Computed values

Task: estimate the r2SCAN result for hafnium monosulfide [P6₃/mmc].
Answer: heat of formation -1.6 eV per atom

Task: estimate the BEEF-vdW result for SrZn2Ga2 [P4/nmm] (remark: doubtful: it includes the strain energy of another functional's geometry).
Answer: heat of formation -0.3 eV per atom

Q: What does PBEsol give for Al3B4P5As2 [Imm2]?
A: The heat of formation is -0.2 eV per atom.

Task: estimate the r2SCAN result for Ge1 O4 W1 [Pnna] (remark: doubtful: it includes the strain energy of another functional's geometry).
Answer: heat of formation -1.9 eV per atom

Task: estimate the PBEsol result for CdRhBr6 [R-3].
Answer: heat of formation -0.6 eV per atom

Task: estimate the LDA result for In3Al2P5 [C2/m] (remark: doubtful: it includes the strain energy of another functional's geometry).
Answer: heat of formation -0.2 eV per atom

Q: What does WC give for Sr3NbN3 [Cmcm] (remark: doubtful: it includes the strain energy of another functional's geometry)?
A: The heat of formation is -1.0 eV per atom.

Task: estimate the HSE06 result for Cu2 Hg1 S1 Se3 Si1 [Cm].
Answer: heat of formation -0.4 eV per atom